1. NbCoAl2 (P4/mmm), magnetic moments reversed on every other (100) plane: DFT (PBEsol) net spin moment 0.00 μB per atom
2. Li2MnF4 (Cmmm): DFT (PBEsol) wavenumber of the lowest-lying optical phonon at the Brillouin zone centre (negative if imaginary) 90.32 cm⁻¹
3. FePb2TaO6 (Pmma): DFT-LDA (remark: not the ground state; doubtful: it includes the strain energy of another functional's geometry) heat of formation -2.13 eV atom⁻¹
4. Zr3N4 (Fd-3m): HSE06@PBE theoretical E_g 1.76 eV; vs measured: Zr3N4 (cubic (c-Zr3N4), I-43d): band gap 1.6 eV
5. Mn3NiCu2Al6 (P2/m): SevenNet-0 (machine-learned potential) mean atomic volume 12.9 A^3/atom
6. Cr2F5 (C2/c), [010] axis strained uniaxially by -2.25%: DFT (PBE) largest Cr–ligand distance in the first coordination shell 1.987 Å, average strain perpendicular to the loading direction 0.079 %
7. ordered Zr0.5Ti0.5Si (P2_1/m), biaxially strained by +1% in the (100) plane: DFT (PBE) cell length a 5.156 Å, cell length b 3.761 Å, c lattice constant 6.879 Å, mass per unit volume 4.863 g/cc, mean NN distance 2.561 Å, minimum first-shell distance around Ti 2.631 Å
8. TiMnSi2 (P21), -1% uniaxial strain along [001]: DFT (PBEsol) largest Mn–ligand distance in the first coordination shell 2.261 Å, average strain perpendicular to the loading direction 0.308 %